First-principles data

Task: estimate the PET-OMAD-S (machine-learned potential) result for ordered In0.8Ga0.2As0.6Sb0.4 (R3m) (under biaxial strain of +1.5% in the (11-20) plane) (remark: without LO-TO splitting).
Answer: ω_max(Γ) 212 cm⁻¹

Task: estimate the DFT-PBEsol result for ordered Si0.5Sn0.5 (Pmma) (remark: without LO-TO splitting).
Answer: ω_max(Γ) 403 cm⁻¹

Task: estimate the DFT-PBEsol result for Ni2CuSi (I4/mmm) (remark: without LO-TO splitting).
Answer: ω_max(Γ) 313 cm⁻¹

Q: What does PET-OMat-S (machine-learned potential) give for zirconium niobium vanadium nitride (ZrNbV2N4) (Pmm2) (remark: without LO-TO splitting)?
A: The ω_max(Γ) is 654 cm⁻¹.

Q: What does MACE-MPA-0 (machine-learned potential) give for D03 Fe3Ge (under biaxial strain of +3% in the (110) plane) (remark: without LO-TO splitting)?
A: The ω_max(Γ) is 248 cm⁻¹.

Q: What does hybrid DFT (HSE06) give for the Sc-Co-Al compound Sc2Co3Al (R-3m) (remark: doubtful: it relaxed to a cell whose proportions differ from the given one's by over 8%; without LO-TO splitting)?
A: The ω_max(Γ) is 459 cm⁻¹.

Task: estimate the GFN1-xTB (tight binding) result for ordered AlP0.25As0.75 (I-42m) (remark: without LO-TO splitting).
Answer: ω_max(Γ) 396 cm⁻¹

Q: What does rev-vdW-DF2 give for PtGe2 (Fm-3m) (remark: without LO-TO splitting)?
A: The ω_max(Γ) is 165 cm⁻¹.

Q: What does HSE12s give for the Hf-Ag compound Hf3Ag (P4/mmm) (remark: without LO-TO splitting)?
A: The ω_max(Γ) is 150 cm⁻¹.

Task: estimate the DFT (r2SCAN) result for TiPtSi (F-43m) (+1% biaxial strain in the (001) plane) (remark: without LO-TO splitting).
Answer: ω_max(Γ) 302 cm⁻¹

Q: What does DFT-PBEsol give for NaAgAl2S4 (I-4) (+2% biaxial strain in the (001) plane, other dimensions held) (remark: without LO-TO splitting)?
A: The ω_max(Γ) is 420 cm⁻¹.

Task: estimate the vdW-DF-cx result for lead bismuth oxide (Pb4Bi2O) (I4/mmm) (remark: without LO-TO splitting).
Answer: ω_max(Γ) 187 cm⁻¹